Computed values

Q: What does LAK ΔSCF on r2SCAN geometries give for an O atom (of a hydroxyl; neighbours Ga at 1.92 Å (which has 4 O), Zn at 2.04 Å (4 O), Zn at 2.43 Å (5 O); H at 0.992 Å; 0.99 Å from the defect) at interstitial H (charge -1; as a hydroxyl; nearest metals Zn at 2.3 Å, Ga at 2.4 Å, Ga at 2.5 Å, Ga at 2.7 Å and Ga at 2.8 Å) in amorphous Ga-Zn-O with Ga:Zn = 2:1 (remark: a learned potential made the glass; metals trap two of the electrons; includes a lasting rearrangement of the glass; without the cell's charged background, about 0.2 eV higher per unit of positive charge)?
A: The O 1s BE shift vs. mean O BE of the defect-free film is 1.26 eV.

Q: What does HISS give for an O vacancy near the monoclinic-ZrO2(001)/amorphous-SiO2 interface (3.5 Å into the monoclinic ZrO2 from interface 2, at a site bonded to 3 Zr, Fermi level at the VBM of monoclinic ZrO2, against O2 molecules) (remark: one site in one model; the defect moves or rebonds away from this site; not checked against measurements)?
A: The E_form(q = +2) is -2.79 eV.

Task: estimate the LAK on r2SCAN geometries result for an O atom (bonded to 4 Zn at 1.92 to 2.10 Å) in amorphous phase of In-Ga-Zn-O with 1:3:6 cation stoichiometry (defect-free, melt-quenched sample 5) (remark: such values missed their lab check; a learned potential made the glass).
Answer: ¹⁷O quadrupolar coupling constant C_Q -1.55 MHz

Q: What does r2SCAN+rVV10//rev-vdW-DF2 give for the sublimation 1/4 Ag4(C10H17N2)4(s) → AgC10H17N2(g) (C10H17N2 has SMILES CC1(C)CC2CC(C)(C)[N-]C2=N1) (molecular crystal, space group Fddd, 2 formula units per primitive cell, an ordered model of a disordered crystal) (remark: the same calculation in rev-vdW-DF2 missed its lab check on differences between like compounds)?
A: The ΔE_sub (static, no vibrations) is 329.1 kJ mol⁻¹ and the sublimation enthalpy ΔH_sub at 298 K is 321.7 kJ mol⁻¹.

Task: estimate the harmonic transition-state theory on r2SCAN+rVV10//rev-vdW-DF2 result for the Langmuir–Hinshelwood step RuF5* + H* → RuF4* + HF* on H-precovered (14.9 H per nm²), Al-terminated RuAl(100) (cell cross-section 1.07 nm^2) (remark: the same calculation in rev-vdW-DF2 missed its lab check on clean surfaces' barriers; the layer rearranges into a higher form than its reference, and a lower one may exist; only an estimate, as no saddle converged; may be too fast, as any rise to the separated fragments isn't counted).
Answer: log10 of the forward rate constant in site⁻¹ s⁻¹ at 200 °C and unit coverages -21.0, log10 of the forward rate constant in site⁻¹ s⁻¹ at 300 °C and unit coverages -14.9 and log10 of the forward rate constant in site⁻¹ s⁻¹ at 400 °C and unit coverages -10.7

Q: What does r2SCAN give for an extra Ti atom in silicon-rich hydrogenated amorphous silicon nitride (SiN:H) with 13% H (charge 0, mean over cells' lowest sites) (remark: the glass is a bond-switching model)?
A: The net spin magnetization is 1 μB.

Task: estimate the rev-vdW-DF2 result for the dissociative step H2* → 2 H* on the Ru(0001) slab precovered to 2.5 MeCp nm⁻² (cell cross-section 1.59 nm^2) (remark: not checked against measurements; an adsorbed state may be short-lived).
Answer: reaction energy with each species adsorbed separately -0.84 eV

Q: What does PW6B95-D3(BJ)//ωB97X-D3(BJ) give for an intermediate formed when AlF3 undergoes gas-phase ligand exchange with SnCl4 to yield AlClF2 and SnCl3F (spin multiplicity 1, containing both the breaking and the forming bonds) (remark: not checked against measurements)?
A: The enthalpy minus the summed enthalpies of the isolated reactants, all at 298 K is -71.2 kJ mol⁻¹.

Task: estimate the TASK result for a Si dangling bond (backed by three N) with added H near the interface of Si3N4 on GaN(1-100) (4.5 Å into the amorphous Si3N4 from interface 1) (remark: one site in one model; one charge is only metastable; the glass itself may hold the carrier; a lower structure may be missing; involves a charge at which the stack's own anions bond to each other; the same calculation in HSE06 missed its lab check).
Answer: +2/+1 CTL relative to the GaN VBM 0.05 eV and +2/0 CTL relative to the GaN VBM 0.28 eV

Q: What does LAK on r2SCAN geometries give for an O atom (bonded to 3 In and 1 Zn; 3.40 Å from the defect) at interstitial H (charge -1; as a hydroxyl; nearest metals In at 2.6 Å, Zn at 2.6 Å, Zn at 2.6 Å, In at 2.7 Å and In at 2.8 Å) in amorphous phase of In-Ga-Zn-O with 2:1:2 cation stoichiometry (remark: such values missed their lab check; a learned potential made the glass; it may ionize in a larger cell; metals trap two of the electrons, and in HSE06 such forms are almost never as stable as charge +1)?
A: The ¹⁷O quadrupolar coupling constant C_Q is -3.32 MHz.

Task: estimate the RPBE//rev-vdW-DF2 result for *SiBr3N(CH3)2 → *N(CH3)2 + *SiBr3 on the Si-terminated (110) facet of Mo5Si3 (remark: only an estimate, as no saddle converged; further bonds break past the saddle).
Answer: energy of the activated complex relative to the reactant in the gas phase 0.71 eV

Q: What does PBE0-D3(BJ)//ωB97X-D3(BJ) give for the product complex of the vapor-phase ligand redistribution WH2Br3 + AlH3 → WH3Br2 + AlH2Br (multiplicity: doublet) (remark: not checked against measurements; strong spin-orbit coupling is left out)?
A: The enthalpy minus the summed enthalpies of the isolated reactants, all at 298 K is -188.6 kJ mol⁻¹.

Q: What does transition-state theory on HSE06-D3(BJ)//r2SCAN+rVV10 give for the etch step CH3Cl(g) → CH3 (on 1 As) + Cl (on 1 In) (CH3Cl breaking its C-Cl bond) on pristine In0.5Ga0.5As(110) (supercell cross-section 1.46 nm²) (remark: not checked against measurements; the alloy is an ordered stand-in)?
A: The log10 of the forward rate per vacant site (s⁻¹) from the gas at a reactant partial pressure of 1 Torr and 25 °C is -0.9, the log10 of the forward rate per vacant site (s⁻¹) from the gas at a reactant partial pressure of 1 Torr and 250 °C is 0.4, the log10 of the forward rate per vacant site (s⁻¹) from the gas at a reactant partial pressure of 1 Torr and 600 °C is 1.3, the log10 k (k in s⁻¹, reaction from the adsorbed state, 25 °C) is -0.4, the log10 k (k in s⁻¹, reaction from the adsorbed state, 250 °C) is 4.9 and the log10 k (k in s⁻¹, reaction from the adsorbed state, 600 °C) is 7.7.

Task: estimate the PBEsol result for the band of the bend of CH bonded to two C and two Mo (mixed with the C-C stretch of CH bonded to two C and two Mo; C-C stretch of CH bonded to two C and Mo; the 2nd highest in wavenumber of 7 such; one mode per cell) at the reacting site before the step C5H5* → C5H4* + H* (earlier: Cp is adsorbed alone) on clean Mo(110) (supercell cross-section 1.1 nm²) (remark: such values missed their lab check in r2SCAN+rVV10).
Answer: ν̃_harm 1249 cm^-1

Task: estimate the r2SCAN result for amorphous gallium zinc oxide (Ga:Zn = 1:5 in atomic ratio) with interstitial oxygen (at a site where it rests at charge 0 as a peroxide ion, with O bonded to Ga at 1.93 Å, Zn at 2.03 Å, Zn at 2.18 Å, and O bonded to Zn at 2.07 Å, Ga at 2.25 Å) (remark: a learned potential made the glass; not checked against measurements, and a related check on crystals missed; one site in one model; includes a lasting rearrangement of the glass).
Answer: (2−/0) thermodynamic transition level above the valence band edge 0.22 eV

Task: estimate the r2SCAN result for an ordered substitutional alloy with Se occupying 1/16 of the Si sites in Si (#227) (cell formula Si15Se, SG R3m, charge 0, shear plane (111), shear direction [11-2], other σij = 0) (remark: the structure may change to another form before the highest stress; the cell distorts with no load, and only one orientation of that was followed; a metastable form, as the cell has a lower one with no load).
Answer: volume strain εV under 12.2% applied shear strain -0.3 %, volume strain εV under 15.8% applied shear strain -0.6 %, volume strain εV under 19.2% applied shear strain -1.1 %, volume strain εV under 22.8% applied shear strain -1.7 %, volume strain εV under 26.2% applied shear strain -2.4 % and volume strain εV under 29.8% applied shear strain -3.1 %